Simulation summary

H-saturated Si(100)-(2×1) dimer surface, one H per dimer atom, reaction Si-H* + SiMe3(NMe2) → Si-NMe2* + SiHMe3 (ligand's swap with surface hydrogen), cell cross-section 1.18 nm² parallel to the surface by ωB97M-V//r2SCAN+rVV10 (remark: not checked against measurements) -> activation energy with respect to the adsorbed reactant 1.55 eV, E_TS relative to separated reactants 1.03 eV, energy barrier of the reverse surface reaction, from adsorbed products 1.44 eV, E_a,overall incl. desorption (largest energy increase from any state to a later one) 1.55 eV
bare Cu(111), reaction Hf(NMe2)4 → C8H23HfN4* + H* (by C-H scission; Hf(NMe2)4 = tetrakis(dimethylamido)hafnium) at a full inhibitor layer of acetylacetone (enol) (bound by Hacac → C5H7O2* + ½ H2; 2.7 per nm²), less one molecule per cell,, 1.48 nm² cell by r2SCAN+rVV10 (remark: not checked against measurements; the inhibitors move aside, over an unknown barrier) -> E_TS relative to the separated reactants -0.08 eV, energy barrier with respect to the adsorbed state 1.18 eV
gaseous Cu(OEt) by ωB97M-V//PBE0-D3(BJ) -> ground-state spin multiplicity 1
the reaction BN(C(CH3)(NCH(CH3)2))(CH(CH3)2)* → iPr-amd* + B* on Co(0001), iPr-amd: N,N'-diisopropylacetamidinate by RPBE//rev-vdW-DF2 -> intrinsic activation energy of the surface step, from the adsorbed reactant 2.26 eV
the gas-phase dissociative ionization e⁻ + SnF2(NH2)2 → SnF2(NH2) + NH2⁺ + 2 e⁻ by ωB97M-V//ωB97X-D3(BJ) (remark: not checked against measurements) -> reaction threshold energy from thermochemistry at 0 K 14.20 eV
Ba_Mo defect in a free-standing 2H-MoS2 monolayer by dielectric-dependent range-separated hybrid r2SCAN (remark: the same atoms are lower as another defect; such values missed their lab check) -> charge-state transition level (1+/0) referenced to the VBM 0.61 eV, charge-state transition level (1+/0) under the CBM 2.15 eV, (+1/0) charge transition level relative to the vacuum level -6.05 eV, charge-state transition level (0/1-) referenced to the VBM 1.55 eV, charge-state transition level (0/1-) under the CBM 1.21 eV, (0/-1) charge transition level relative to the vacuum level -5.11 eV
α-quartz SiO2, phosphorus-on-silicon substitution complexed with a boron-on-silicon substitution, charge -1, spin 1/2, about C1 symmetry, nucleus: Si with 4 O at 1.60 to 1.63 Å, 3.13 Å from the atom with the most spin by hybrid DFT (HSE06) (remark: this charge is never the stable one) -> spin density integrated over the atom's Voronoi cell 0.009 electrons, PAW-sphere s spin population of the atom 0.001 electrons, site-projected net spin of p character (PAW sphere) 0.003 electrons, N_d↑ − N_d↓ in the atom's PAW sphere 0.004 electrons
4-atom copper cluster supported on hydroxylated α-Al2O3(0001) bearing 15.3 bridging OH per square nanometre, unreacted adsorbed state by DFT (PBEsol) (remark: the same calculation in r2SCAN+rVV10 missed its lab check; the flat form isn't level) -> energy of the heaped or upright form less the flat-lying form -1.04 eV